Compound  System  Theory  Remark  Result
Ge dangling bond (backed by three Ge) with added OH near the Al2O3/Ge(001) interface  0.3 Å beneath the top (001) surface of Ge in contact with Al2O3, interface 1  r2SCAN  one site in one model; includes a wider rearrangement of the stack; the site was built around H, so may be tight; a lower structure may be missing; the passivant also bonds to other atoms; not checked against measurements  ΔE_b (positive if bound) relative to a free OH radical for E_F = E_VBM(Ge) 2.81 eV; binding energy relative to an isolated OH radical (positive if bound), E_F at the middle of the Ge gap 2.94 eV; binding energy relative to an isolated OH radical (positive if bound), E_F at the Ge conduction-band minimum 3.07 eV
a Ge dangling bond (backed by three O) with added OH near the interface of nitrided GeO2 on Ge(001)  5.1 Å into the amorphous GeO2 from interface 1  HSE06  one site in one model; the defect moves or rebonds away from this site; the site was built around H, so may be tight; a lower structure may be missing; not checked against measurements  ΔE_b (positive if bound) relative to a free OH radical for E_F = E_VBM(Ge) 4.06 eV; binding energy relative to an isolated OH radical (positive if bound), E_F at the middle of the Ge gap 4.39 eV
an O dangling bond (backed by one Si) with added OH near the interface of SiO2 on Si(001) (model 2)  3.8 Å into the amorphous SiO2 from interface 2  HISS  one site in one model; the site was built around H, so may be tight; a lower structure may be missing; not checked against measurements  E_B vs. free OH radical, positive if bound, constant charge 0 1.89 eV
Si dangling bond (backed by two C and one N) with added OH near the interface of nitrided SiO2 on 4H-SiC(11-20)  Δz = 0.7 Å into 4H-SiC from interface 2  r2SCAN  one site in one model; the site was built around H, so may be tight; a lower structure may be missing; its depth differs with its charge; not checked against measurements  E_B vs. free OH radical, positive if bound, constant charge 0 5.50 eV; binding energy (positive if bound) relative to a free OH radical (Fermi level at the VBM of 4H-SiC) 4.57 eV; binding energy (positive if bound) relative to a free OH radical (Fermi level at mid-gap of 4H-SiC) 5.50 eV; binding energy (positive if bound) relative to a free OH radical (Fermi level at the CBM of 4H-SiC) 5.27 eV